Computed values

According to rev-vdW-DF2, an ordered monolayer of the sulfonic acid C10H5F17O3S (R-SO3H → RSO3* + H*, R = 1H,1H,2H,2H-perfluorodecyl, H* on a surface anion) on β-Ga₂O₃, clean (010) surface (areal density 2.91 nm⁻², 2-molecule supercell) has a gauche defect count of the molecular tails of 0 per cell, a number of adsorbate–surface bonds averaged over the molecules of 1.5 per molecule and a mean molecule–substrate oxygen–gallium bond distance of 1.93 Å.

According to rev-vdW-DF2, an ordered monolayer of the phosphonic acid C11H25O3P (R-PO(OH)2 → RPO3H* + H*, R = undecyl, H* on a surface anion) on clean rutile TiO₂(110) slab (areal density 5.23 nm⁻², 2-molecule supercell) (remark: sensitive to the slab's thickness; not every molecule is bonded to the surface; protons moved, so the layer isn't quite the equation's product) has a gauche defect count of the molecular tails of 0 per cell, a number of adsorbate–surface bonds averaged over the molecules of 1 per molecule and a mean molecule–substrate oxygen–titanium bond distance of 2.08 Å.

At the rev-vdW-DF2 level, an ordered monolayer of the alcohol C8H18O (R-OH → RO* + ½ H2, R = octyl) on bare Ag(111) (5.56 molecules per nm², 2 per cell) shows a gauche defect count of the molecular tails of 0 per cell, a number of adsorbate–surface bonds averaged over the molecules of 3 per molecule and a mean molecule–substrate oxygen–silver bond distance of 2.31 Å.

At the rev-vdW-DF2 level, an ordered monolayer of the alcohol C8H18O (R-OH → RO* + ½ H2, R = octyl) on clean tantalum (110) surface (areal density 3.72 nm⁻², 2-molecule supercell) shows a gauche defect count of the molecular tails of 0 per cell, a number of adsorbate–surface bonds averaged over the molecules of 3 per molecule and a mean molecule–substrate oxygen–tantalum bond distance of 2.23 Å.

At the rev-vdW-DF2 level, an ordered monolayer of the sulfonic acid C12H26O3S (R-SO3H → RSO3* + H*, R = dodecyl, H* on a surface anion) on unfunctionalized GaN(10-10) (areal density 2.43 nm⁻², 2-molecule supercell) shows a gauche defect count of the molecular tails of 0 per cell, a number of adsorbate–surface bonds averaged over the molecules of 2 per molecule and a mean molecule–substrate oxygen–gallium bond distance of 2.00 Å.

At the rev-vdW-DF2 level, an ordered monolayer of the thiol C18H38S (R-SH → RS* + ½ H2, R = octadecyl) on bare CoSi2(111), ending in a Si-Co-Si trilayer (areal density 5.47 nm⁻², 2-molecule supercell) shows a gauche defect count of the molecular tails of 0 per cell, a number of adsorbate–surface bonds averaged over the molecules of 2 per molecule, a mean molecule–substrate sulfur–silicon bond distance of 2.24 Å and a mean molecule–substrate sulfur–cobalt bond distance of 2.36 Å.

According to rev-vdW-DF2, an ordered monolayer of the amine C4H11N (R-NH2 → RNH2*, R = butyl) on clean aluminum (111) surface (areal density 3.63 nm⁻², 1-molecule supercell) has a gauche defect count of the molecular tails of 0 per cell, a number of adsorbate–surface bonds averaged over the molecules of 1 per molecule and a d(N_mol–Al_surf) of 2.14 Å.

At the rev-vdW-DF2 level, an ordered monolayer of the thiol C4H10S (R-SH → RS* + H*, R = butyl, H* on a surface anion) on unfunctionalized MgO(100) (areal density 3.79 nm⁻², 1-molecule supercell) (remark: protons moved, so the layer isn't quite the equation's product) shows a gauche defect count of the molecular tails of 0 per cell, a number of adsorbate–surface bonds averaged over the molecules of 1 per molecule and a d(S_mol–Mg_surf) of 2.82 Å.

According to rev-vdW-DF2, an ordered monolayer of the silanetriol C10H7F17O3Si (O-H* + R-Si(OH)3 → O-Si(OH)2R* + H2O, R = 1H,1H,2H,2H-perfluorodecyl) on hydroxylated m-HfO₂(-111) surface, 2.3 terminal OH groups and 2.3 bridging OH groups per nm² (areal density 2.29 nm⁻², 1-molecule supercell) (remark: the silanes aren't cross-linked; protons moved, so the layer isn't quite the equation's product; includes a rearrangement of the surface) has a gauche defect count of the molecular tails of 0 per cell, a number of adsorbate–surface bonds averaged over the molecules of 3 per molecule, a d(Si_mol–O_surf) of 1.66 Å and a mean molecule–substrate oxygen–hafnium bond distance of 2.36 Å.

According to rev-vdW-DF2, an ordered monolayer of the alcohol C18H38O (R-OH → RO* + H*, R = octadecyl, H* on a surface anion) on bare rutile GeO2(110) (4.2 molecules per nm², 3 per cell) (remark: sensitive to the slab's thickness; protons moved, so the layer isn't quite the equation's product) has a gauche defect count of the molecular tails of 0 per cell, a number of adsorbate–surface bonds averaged over the molecules of 1 per molecule and a mean molecule–substrate oxygen–germanium bond distance of 1.97 Å.

According to rev-vdW-DF2, an ordered monolayer of the phosphonic acid C6H6F9O3P (R-PO(OH)2 → RPO3H* + ½ H2, R = 1H,1H,2H,2H-perfluorohexyl) on clean ruthenium (0001) surface (areal density 2.27 nm⁻², 1-molecule supercell) has a gauche defect count of the molecular tails of 0 per cell, a number of adsorbate–surface bonds averaged over the molecules of 3 per molecule and a mean molecule–substrate oxygen–ruthenium bond distance of 2.22 Å.

At the rev-vdW-DF2 level, an ordered monolayer of the amine C10H6F17N (R-NH2 → RNH2*, R = 1H,1H,2H,2H-perfluorodecyl) on clean gold (111) surface (areal density 3.43 nm⁻², 1-molecule supercell) (remark: without the herringbone reconstruction) shows a gauche defect count of the molecular tails of 0 per cell, a number of adsorbate–surface bonds averaged over the molecules of 1 per molecule and a d(N_mol–Au_surf) of 2.40 Å.